Calculated properties

With PBE+D3, we obtain for a two-dimensional (2D) nanosheet of S3 Sb4 Se3 (P2/m) (3-layer) an ionization energy of 5.21 eV. With HSE, we obtain for Bi2 O2 Se1(100) surface (I4/mmm) (7.9-Å-thick slab) an ionization energy of 5.43 eV. As measured, Bi2 O2 Se1 (I4/mmm) has an ionisation energy of 5.1 eV (n-type, valence band level). Calculations on a two-dimensional (2D) nanosheet of Ge2 Sc2 Se5 (P3̄m1) (1 ML) with HSE yield an ionization energy of 6.38 eV. Calculations on Al2 As5 Ga1 In2(112̄0) surface (R3m) (6.2-Å-thick slab) with r²SCAN+rVV10 yield an ionization energy of 5.40 eV. With DFT-LDA, we obtain for the (110) surface of PbSnTe2 (P4/mmm) (6.4 Å film) an ionization energy of 4.51 eV. Calculations on Ag1 Au1 S1(100) surface (Cmcm) (6.7-Å-thick slab) with GGA-PBEsol yield an ionization energy of 5.23 eV. With HSE, we obtain for the (11-20) surface of Al2NP (P3m1) (3.5 Å film) an ionization energy of 6.33 eV. With GGA-PBE, we obtain for Cs2 I6 Pd1(100) surface (I4/mmm) (9.2-Å-thick slab) an ionization energy of 5.83 eV. Calculations on In2 N1 P1(112̄0) surface (P3m1) (5.8-Å-thick slab) with HSE03 yield an ionization energy of 5.58 eV. Calculations on beta-Y₂Si₂O₇(110) surface (C2/m) (5.4-Å-thick slab) with HSE06@PBE yield an ionization energy of 7.43 eV. With HSE06@PBE, we obtain for the (11-20) surface of GaAlP2 (P3m1) (3.8 Å film) an ionization energy of 6.36 eV. Calculations on a two-dimensional (2D) nanosheet of Bi1 Sb1 Se1 Te2 with GGA-PBE yield an ionization energy of 5.20 eV.